Calculated properties

| Crystal | System | Functional | Remark | Thermochemical threshold energy at 0 K [eV] |
|---|---|---|---|---|
| the gas-phase dissociative electron attachment e⁻ + Ta(OMe)2 → Ta(OMe) + OCH3⁻ | - | ωB97M-V//ωB97X-D3(BJ) | not checked against measurements; a ground state's spin is unsure | 3.96 |
| gas-phase DEA reaction CoF(CO)2 + e⁻ → Co(CO)2 + F⁻ | - | r2SCAN-D4//ωB97X-D3(BJ) | not checked against measurements; the double hybrid and the other functionals disagree | 1.42 |
| Cl-loss channel forming ScCl(NCO)⁻ in DEA to gaseous ScCl2(NCO) | - | B2GP-PLYP-D3(BJ)//ωB97X-D3(BJ) | not checked against measurements | 3.65 |
| the gas-phase ion-pair formation e⁻ + SO(OH)2 → SO(OH)⁺ + OH⁻ + e⁻ | parent molecule: sulfurous acid | ωB97M-V//ωB97X-D3(BJ) | not checked against measurements | 10.18 |
| gas-phase DEA reaction VOF3 + e⁻ → VOF2 + F⁻ | - | CCSD(T)//ωB97X-D3(BJ) | not checked against measurements; some of this molecule's thresholds have a large triples correction | 1.75 |
| the gas-phase ion-pair formation e⁻ + HCOOMe → CH2OCHO⁺ + H⁻ + e⁻ | parent molecule: methyl formate | B2GP-PLYP-D3(BJ)//ωB97X-D3(BJ) | not checked against measurements | 11.41 |
| the gas-phase ion-pair formation e⁻ + ZnEt(NCO) → Zn(NCO)⁻ + C2H5⁺ + e⁻ | - | CCSD(T)//ωB97X-D3(BJ) | not checked against measurements | 9.01 |
| gas-phase dissociative ionization e⁻ + W(tBu)Cl5 → WCl5 + tBu⁺ + 2 e⁻ | - | B2GP-PLYP-D3(BJ)//ωB97X-D3(BJ) | not checked against measurements | 7.59 |